According to transition-state theory on HSE06-D3(BJ)//r2SCAN+rVV10, H2 adsorbed on a full inhibitor layer of butyl(dimethylamino)dimethylsilane (bound by SiMe2(nBu)(NMe2) + H* → SiC6H15* + C2H7N; 0.7 per nm²) on methyl-terminated amorphous SiO2 with residual OH (2.8 Si-CH3 and 1.4 OH per nm²), a model of SiOCH (1.45 nm² supercell) (remark: r2SCAN+rVV10 missed its lab check on layers' densities and losses; one patch of a glass that a learned potential made; the slab may have a lower form) has a log10 of the first-order rate constant for molecular desorption in s⁻¹ at 150 °C of 11.1, a log10 of the first-order rate constant for molecular desorption in s⁻¹ at 250 °C of 11.0, a log10 of the first-order rate constant for molecular desorption in s⁻¹ at 350 °C of 10.9 and a log10 of the first-order rate constant for molecular desorption in s⁻¹ at 450 °C of 10.9.